Calculations on the manganese titanium nitride Mn2Ti3N5 [P4/mmm, No. 123] with r²SCAN+U yield a net magnetic moment μ of 0.20 μ_B/atom. With r²SCAN+U, we obtain for BaFe4O4(AsO4)2 [R3m] a net magnetic moment μ of 0.00 μ_B/atom. Calculations on Si3N4 [Pmn21, No. 31] with r²SCAN yield a net magnetic moment μ of 0.00 μ_B/atom. Calculations on BaFe(AsO4)2 [C2/m, No. 12] with r²SCAN+U yield a net magnetic moment μ of 0.00 μ_B/atom. Calculations on ScFe2Si2 [Pbcm] with r²SCAN yield a net magnetic moment μ of 0.00 μ_B/atom. Calculations on U4Co4ZnAl [P4/m] with r²SCAN (remark: the magnetic order is undecided) yield a net magnetic moment μ of 0.66 μ_B/atom. With r²SCAN, we obtain for the titanium silicide Ti4Si [P4/nmm, No. 129] (remark: the magnetic order is undecided) a net magnetic moment μ of 0.10 μ_B/atom. Calculations on the vanadium chromium germanide VCrGe2 [P4mm, No. 99] with r²SCAN yield a net magnetic moment μ of 0.32 μ_B/atom. Calculations on Ca2NiPdNH [Pmmm, No. 47] with r²SCAN (remark: the magnetic order is undecided) yield a net magnetic moment μ of 0.09 μ_B/atom. With HSE06, we obtain for the chromium oxide CrO [P42/mmc, No. 131] a net magnetic moment μ of 0.00 μ_B/atom. Calculations on MgHfZn2 intermetallic [Pmm2, No. 25] with r²SCAN yield a net magnetic moment μ of 0.00 μ_B/atom. Calculations on the magnesium chromium arsenide MgCrAs [P4/nmm, No. 129] with r²SCAN+rVV10 yield a net magnetic moment μ of 0.00 μ_B/atom. With r²SCAN+U, we obtain for Cu3Co9O16 [Cm] a net magnetic moment μ of 0.00 μ_B/atom. Calculations on Ti3Nb2Fe7 [P-3m1] with r²SCAN yield a net magnetic moment μ of 1.02 μ_B/atom. With r²SCAN+U, we obtain for the titanium tantalum oxide TiTa3O6 [R-3, No. 148] a net magnetic moment μ of 0.00 μ_B/atom. Calculations on LiSbBr4 [P2/m, No. 10] with r²SCAN+rVV10 yield a net magnetic moment μ of 0.00 μ_B/atom.